Calculated properties

With r2SCAN+rVV10, we obtain for NH3 adsorbed on bare Cu2O(111) (coverage 0.81 per nm², intact) a shortest bond from adsorbate N to surface Cu of 1.91 Å and a largest change in N-H bond length on adsorption of 0.006 Å.
Calculations on an O atom (bonded to 1 In and 2 Zn; 3.12 Å from the defect) at interstitial H (charge +1; as a hydroxyl; nearest metals Zn at 2.4 Å, Zn at 2.6 Å, Zn at 2.6 Å, Zn at 2.6 Å and Zn at 2.7 Å) in amorphous In-Zn-O with In:Zn = 1:2 with HSE06 on r2SCAN geometries (remark: such values missed their lab check; a learned potential made the glass; the structure isn't a minimum in HSE06) yield a quadrupole coupling C_Q of ¹⁷O of 4.58 MHz.
With hybrid DFT (HSE06), we obtain for diffusion of interstitial copper in alpha-quartz SiO2 (P3221) (path: the lowest for long-range travel along one line, charge +1) (remark: not a true saddle in this method; not checked against measurements) a lowest principal value of the saddle's elastic dipole less the ground state's orientation average (positive if it expands the crystal) of -1.4 eV, a middle principal value of the saddle's elastic dipole less the ground state's orientation average (positive if it expands the crystal) of 0.1 eV and a highest principal value of the saddle's elastic dipole less the ground state's orientation average (positive if it expands the crystal) of 1.7 eV.
Calculations on Mo(CO)6 on Mo(110) with 9.1 preadsorbed CO per nm² (lateral cell area: 1.75 nm²) with r2SCAN+rVV10//rev-vdW-DF2 (remark: the same calculation in rev-vdW-DF2 missed its lab check on clean surfaces) yield an adsorption energy (negative if bound) of -2.86 eV and a change in adsorption energy from the clean surface (positive if weaker) of 2.40 eV.
Calculations on amorphous In-Ga-O (In:Ga = 3:1) containing one interstitial N2 molecule (site: beside a void, species at charge 0: N2 molecule, metal bonds: none for one N and In at 2.51 Å for the other, Fermi level: CBM, reference: N2 gas) with HISS (remark: a learned potential made the glass; not checked against measurements; without dispersion; one site in one model) yield a formation energy (charge 0) of 1.28 eV.
Calculations on an O atom (bonded to 2 In and 1 Ga; to 1 In and 1 Ga without the defect; 2.91 Å from the defect) at an O vacancy holding two H (charge +2; as one H on metal and a hydroxyl; the missing O was bonded to 2 In, 1 Ga and 1 Zn; nearest metals Ga at 1.9 Å, Zn at 2.1 Å, In at 2.3 Å, In at 2.5 Å and Zn at 3.3 Å) in amorphous InGaZnO4 (cooled at 3 K/ps) with DFT (r2SCAN) (remark: such values missed their lab check; a learned potential made the glass) yield a quadrupole coupling C_Q of ¹⁷O of 4.91 MHz and a field-gradient asymmetry η of 0.70.
With B2GP-PLYP-D3(BJ)//ωB97X-D3(BJ), we obtain for the gas-phase dissociative ionization e⁻ + Ge(NMe2)3 → Ge(NMe2)2 + NMe2⁺ + 2 e⁻ (remark: not checked against measurements; a ground state's spin is unsure; the ion is taken intact, though it has a lower isomer) a thermochemical threshold energy at 0 K of 9.89 eV.
With rev-vdW-DF2//r2SCAN+rVV10, we obtain for the etch step (*Si)2(*SiBr)SiBr + H(g) → Si-H-Si, with the radical bridging the two atoms whose bond has parted (H• breaking the Si-Si dimer bond) on dimer-reconstructed Si(100)-(2×1) surface with each dimer atom capped by one Br (A = 1.18 nm² per surface cell) (remark: not checked against measurements) an adsorption energy before reaction (negative if bound) of -0.08 eV.
Calculations on ruthenium incorporated on the carbon sublattice in 4H-SiC (at the 2a Wyckoff position with 4 Si nearest neighbours, average distance 1.89 Å) with DFT (r2SCAN) yield a Bader charge of the Ru atom (defect charge +3) of -0.60 e, a Bader charge of the Ru atom (defect charge +2) of -1.05 e, a Bader charge of the Ru atom (defect charge +1) of -1.48 e, a Bader charge of the Ru atom (defect charge 0) of -2.31 e, a Bader charge of the Ru atom (defect charge -1) of -2.10 e and a Bader charge of the Ru atom (defect charge -2) of -2.02 e.
With r2SCAN+rVV10//rev-vdW-DF2, we obtain for the cyclo[CH2CH2CH2CHCH] ring on the Ru/Si termination of CsCl-type RuSi(110) (remark: the same calculation in rev-vdW-DF2 missed its lab check) an adsorption energy (negative if bound) of -1.17 eV and a formation energy (against CH4(g) and H2(g)) of 4.25 eV.
With ωB97M-V//ωB97X-D3(BJ), we obtain for the gas-phase dissociative ionization e⁻ + InMe2(dmp) → InMe2 + dmp⁺ (rearranged) + 2 e⁻ (dmp: 3-dimethylaminopropyl) (remark: not checked against measurements) a thermochemical threshold energy at 0 K of 8.22 eV.
Calculations on bond cleavage in MoF5* yielding MoF4* and F* on the Mo/N-terminated (001) facet of β-phase Mo2N with r2SCAN+rVV10//rev-vdW-DF2 (remark: this method puts whole depositions too far uphill; may include the slab's own magnetism) yield a reaction energy (each species adsorbed separately) of -0.32 eV.
Calculations on C solute at an asymmetric (10 -9 -1 7)/(5 -11 6 7) boundary (θ = 22°) in HCP Ru (lowest-energy structure located, 1.69 solutes per nm²) with DFT (r2SCAN) (remark: not checked against measurements; the solute changed the boundary's structure) yield a segregation energy from its most stable site in bulk Ru (negative if bound) (mean per solute atom) of -1.70 eV.
With hybrid DFT (HSE06), we obtain for Fe interstitial inside the layer of free-standing monolayer 2H-MoSe2 (remark: the same atoms are lower as another defect; a hybrid suits the metal reservoir poorly; not checked against measurements) a formation energy when neutral (from bcc Fe) of 3.52 eV.
Calculations on the gas-phase dissociative electron attachment e⁻ + Hf(MeCp)2(OMe) → Hf(MeCp)(OMe) + MeCp⁻ with PBE0-D3(BJ)//ωB97X-D3(BJ) (remark: not checked against measurements) yield a thermochemical threshold energy at 0 K of 2.81 eV.
With harmonic transition-state theory on r2SCAN+rVV10//rev-vdW-DF2, we obtain for the elementary step RhCl* → Rh* + Cl* on Rh(211) in the presence of 7.5 preadsorbed O* per nm² (lateral cell area: 1.07 nm²) (remark: the same calculation in rev-vdW-DF2 missed its lab check on clean surfaces' barriers; the layer rearranges into a higher form than its reference, and a lower one may exist; the barrier may be far too high, as the path may not begin at the reactant's lowest pose; the surface itself rearranges; the slab's lower magnetic state isn't used) a log10 of the forward rate constant in s⁻¹ (200 °C) of 4.7, a log10 of the forward rate constant in s⁻¹ (300 °C) of 6.1 and a log10 of the forward rate constant in s⁻¹ (400 °C) of 7.1.